Within r²SCAN+U, Co5O15Sr6 (C2) is found to have a one-dimensional rms displacement of Sr atoms at 298 K of 0.082 Å, a one-dimensional rms displacement of Co atoms at 298 K of 0.064 Å and a one-dimensional rms displacement of O atoms at 298 K of 0.087 Å.
OSSrZn (Cmc21) was studied in r²SCAN, where its one-dimensional rms displacement of Sr atoms at 298 K equals 0.096 Å, its one-dimensional rms displacement of Zn atoms at 298 K equals 0.096 Å, its one-dimensional rms displacement of O atoms at 298 K equals 0.095 Å and its one-dimensional rms displacement of S atoms at 298 K equals 0.092 Å.
MgB2C2 (Cmce) was studied in r²SCAN, where its one-dimensional rms displacement of Mg atoms at 298 K equals 0.080 Å, its one-dimensional rms displacement of B atoms at 298 K equals 0.062 Å and its one-dimensional rms displacement of C atoms at 298 K equals 0.064 Å.
Within r²SCAN, O6Sb2Sr (P63/mcm) is found to have a one-dimensional rms displacement of Sr atoms at 298 K of 0.085 Å, a one-dimensional rms displacement of Sb atoms at 298 K of 0.067 Å and a one-dimensional rms displacement of O atoms at 298 K of 0.088 Å.
Bi2NiRuZr2 (I-42d) was studied in r²SCAN, where its one-dimensional rms displacement of Zr atoms at 298 K equals 0.069 Å, its one-dimensional rms displacement of Ni atoms at 298 K equals 0.075 Å, its one-dimensional rms displacement of Ru atoms at 298 K equals 0.065 Å and its one-dimensional rms displacement of Bi atoms at 298 K equals 0.068 Å.
F8In2Mg (C2/m) was studied in r²SCAN, where its one-dimensional rms displacement of Mg atoms at 298 K equals 0.083 Å, its one-dimensional rms displacement of In atoms at 298 K equals 0.080 Å and its one-dimensional rms displacement of F atoms at 298 K equals 0.111 Å.
Within r²SCAN+rVV10, BaCs2S4Th (P2/m) is found to have a one-dimensional rms displacement of Cs atoms at 298 K of 0.151 Å, a one-dimensional rms displacement of Ba atoms at 298 K of 0.105 Å, a one-dimensional rms displacement of Th atoms at 298 K of 0.087 Å and a one-dimensional rms displacement of S atoms at 298 K of 0.106 Å.
Within r²SCAN+U, SrZnMn(PO4)2 (P-1) is found to have a one-dimensional rms displacement of Sr atoms at 298 K of 0.095 Å, a one-dimensional rms displacement of Zn atoms at 298 K of 0.095 Å, a one-dimensional rms displacement of Mn atoms at 298 K of 0.089 Å, a one-dimensional rms displacement of P atoms at 298 K of 0.075 Å and a one-dimensional rms displacement of O atoms at 298 K of 0.098 Å.
Within r²SCAN+rVV10, CaSO4·2H2O gypsum is found to have a one-dimensional rms displacement of Ca atoms at 298 K of 0.101 Å, a one-dimensional rms displacement of H atoms at 298 K of 0.188 Å, a one-dimensional rms displacement of S atoms at 298 K of 0.093 Å and a one-dimensional rms displacement of O atoms at 298 K of 0.130 Å.
Within r²SCAN, C40 TiSi2 (P6222) is found to have a one-dimensional rms displacement of Ti atoms at 298 K of 0.055 Å and a one-dimensional rms displacement of Si atoms at 298 K of 0.070 Å.
ordered HfSe1.5S0.5 (Pmn21) was studied in r²SCAN+rVV10, where its one-dimensional rms displacement of Hf atoms at 298 K equals 0.094 Å, its one-dimensional rms displacement of Se atoms at 298 K equals 0.089 Å and its one-dimensional rms displacement of S atoms at 298 K equals 0.089 Å.
Within r²SCAN+U, Ca5O6V (C2/m) is found to have a one-dimensional rms displacement of Ca atoms at 298 K of 0.068 Å, a one-dimensional rms displacement of V atoms at 298 K of 0.068 Å and a one-dimensional rms displacement of O atoms at 298 K of 0.075 Å.